With DFT (r2SCAN), we obtain for tetragonal AgAl3As2Te2 [P-4m2, no. 115] a direction-averaged hole mass mh (harmonic mean) of 0.655 m₀, a Voigt–Reuss–Hill shear modulus of 26.03 GPa, an E_VRH of 68.25 GPa, a C11 of 107.3 GPa and a C12 of 26.22 GPa. Calculations on tetragonal scandium gallium aluminum nitride (Sc2GaAlN4) [I-4, no. 82] with DFT (PBEsol) yield a direction-averaged hole mass mh (harmonic mean) of 2.643 m₀, a Voigt–Reuss–Hill shear modulus of 55.99 GPa, an E_VRH of 151.1 GPa, a C11 of 219.8 GPa and a C12 of 139.7 GPa. With AK13, we obtain for monoclinic BCuS2 [P2_1, no. 4] a direction-averaged hole mass mh (harmonic mean) of 1.682 m₀. With r²SCAN+D3(BJ)-ATM, we obtain for trigonal BaHfO8P2 [P-3m1, no. 164] (remark: doubtful) a direction-averaged hole mass mh (harmonic mean) of 2.025 m₀. With r²SCAN+D3(BJ)-ATM, we obtain for orthorhombic Br3ClCs2F2Se [Fmm2, no. 42] (remark: doubtful) a direction-averaged hole mass mh (harmonic mean) of 1.656 m₀. Calculations on Sr4Br7Cl [Pm] with DFT (PBEsol) yield a direction-averaged hole mass mh (harmonic mean) of 1.311 m₀, a Voigt–Reuss–Hill shear modulus of 9.61 GPa, an E_VRH of 24.78 GPa, a maximum zone-centre vibrational frequency of the computational cell of 178.4 cm^-1, an alloy formation enthalpy from the Pnma parent compounds SrBr2 and SrCl2 of 2.496 meV/atom and a Poisson's ratio νH in the Hill approximation of 0.289. With TASK, we obtain for rhombohedral BaClSbSr [R3m, no. 160] a direction-averaged hole mass mh (harmonic mean) of 0.865 m₀. With DFT (r2SCAN), we obtain for monoclinic barium silver bismuth selenide (Ba2Ag5BiSe6) [C2/m, no. 12] a direction-averaged hole mass mh (harmonic mean) of 0.843 m₀ and a maximum zone-centre vibrational frequency of the computational cell of 229.6 cm^-1. Calculations on orthorhombic Cl5SbSr4 [Immm, no. 71] with DFT (r2SCAN) (remark: doubtful) yield a direction-averaged hole mass mh (harmonic mean) of 0.604 m₀. Calculations on trigonal cesium potassium iodide (CsK2I3) [P-3m1, no. 164] with DFT (r2SCAN) yield a direction-averaged hole mass mh (harmonic mean) of 1.362 m₀. With DFT-LDA, we obtain for monoclinic KLaRbS4Y [P2/m, no. 10] a direction-averaged hole mass mh (harmonic mean) of 0.632 m₀. Calculations on cubic BaFeO6SrTa [F-43m, no. 216] with LDA+U (remark: not the ground state; doubtful) yield a direction-averaged hole mass mh (harmonic mean) of 0.681 m₀. Calculations on cubic AgBr6Cs2P [Fm-3m, no. 225] with AM05 yield a direction-averaged hole mass mh (harmonic mean) of 0.376 m₀. With GLLB-SC, we obtain for hexagonal zinc molybdenum nitride (ZnMoN2) [P6_3/mmc, no. 194] a direction-averaged hole mass mh (harmonic mean) of 0.759 m₀. Calculations on hexagonal gold cobalt sulfide (AuCoS2) [P6_3/mmc, no. 194] with M11-L yield a direction-averaged hole mass mh (harmonic mean) of 0.590 m₀. Calculations on orthorhombic Au2SiTe3 [Cmc2_1, no. 36] with r²SCAN+D3(BJ) yield a direction-averaged hole mass mh (harmonic mean) of 0.702 m₀.